Simulation summary

Au3Sn4 in C2/m by SevenNet-l3i5 (machine-learned potential) → ΔHf -0.16 eV atom⁻¹
Co2AgCu2 in P3m1 by AM05 (remark: doubtful: it includes the strain energy of another functional's geometry) → ΔHf 0.18 eV atom⁻¹
rock-salt CrN in Fm-3m by r²SCAN+rVV10 (remark: not the ground state; doubtful: it includes the strain energy of another functional's geometry) → ΔHf -0.81 eV atom⁻¹ [expt.: formation enthalpy = -123.1 kJ/mol (298 K)]
HfZrS2Se2 in Cm, sheet, 1 layer by rev-vdW-DF2 (remark: doubtful: it includes the strain energy of another functional's geometry) → ΔHf -1.49 eV atom⁻¹
BaPdGa in P2_13 by vdW-DF3-opt2 (remark: doubtful: it includes the strain energy of another functional's geometry) → ΔHf -0.67 eV atom⁻¹
ScAsS4 in P-1 by vdW-DF2 → ΔHf -0.87 eV atom⁻¹
MgLaYAg in P4mm by PBEsol → ΔHf -0.18 eV atom⁻¹
Zr2N in I4_1/amd by WC (remark: doubtful: it includes the strain energy of another functional's geometry) → ΔHf -1.38 eV atom⁻¹
Ba2Pt6AlP in R-3m by MACE-MPA-0 (machine-learned potential) → ΔHf -0.81 eV atom⁻¹
Co10Ni3Pt3 in Imm2 by PBEsol → ΔHf -0.02 eV atom⁻¹
K4AuCuP2 in C2/m by MACE-MPA-0 (machine-learned potential) → ΔHf -0.43 eV atom⁻¹
BaPdP in I4_1md by PET-MAD-S 1.6 (machine-learned potential) → ΔHf -1.07 eV atom⁻¹